Simulation summary

Calculations on GaO3Tl (space group P63/mmc) with HSE06 yield a V/N of 12.2 Å^3/atom.
Calculations on interstitial H in beta-Ga2O3 (space group C2/m) with the study of a defect in HSE06 (with r2SCAN's lattice and size correction) yield a HSE06 formation energy of H_i⁺ at the VBM (H2 gas reference) of -2.29 eV.
Calculations on a (021) slab of Ga3O5Rb (space group Pna21) with r²SCAN yield a specific surface energy of 1.01 J m-2.
With r²SCAN, we obtain for a (0001) slab of NW2 (space group P63/mmc) a WF of 5.73 eV.
With r2SCAN+rVV10, we obtain for CS3Tl2 (space group C2/c) a calculated electronic band gap of 1.67 eV.
With r²SCAN, we obtain for a (110) slab of GaMo2Zn3 (space group P4132) (slab: large) a carbon adsorption energy calculated with the r²SCAN functional of 1.79 eV, an oxygen adsorption energy calculated with the r²SCAN functional of -1.23 eV and a r2SCAN-calculated ΔΔE_ads(C − O) of 3.02 eV.
Calculations on a (30-31) slab of CaGa2Rh3 (space group P6/mmm) with r²SCAN yield a specific surface energy of 1.56 J m-2.
With the study of adsorption in HSE06+D4 (starting from r2SCAN's structures), we obtain for a (0001) slab of InPt (space group P6/mmm) (slab: large) an adsorption energy of hydrogen from HSE06 with the D4 dispersion correction of -0.71 eV.